ordered Ga0.25Al0.75N [C2/m, No. 12], biaxially strained by -0.5% in the (001) plane
functional: PET-MAD-S 1.6 (machine-learned potential)
average volume per atom: 8 Å^3/atom